r2SCAN molecular dynamics gives the recoil ejection of S from the surface of monolayer of MoS2, then modified (S replaced by 2 O: 2.9 per nm²) (kick along the outward normal to the S atom, which has 4 S-Mo bonds to the surface and lies 2.17 Å below the highest atom, 1.40 nm² cell at 0 K, one trajectory after a recoil of 7.75 eV) a peak restoring force on S of 4.60 eV/Å, a vertical distance risen by S at the point of strongest force of 0.89 Å, a zenith angle of the direction of travel as the ejected S clears the surface of 10 deg, an in-plane E_k of the S recoil as it escapes the surface of 0.02 eV, an E_k(slab) when the S gets clear of the surface of 1.01 eV and a max. displacement in the slab as the S gets clear of 0.54 Å.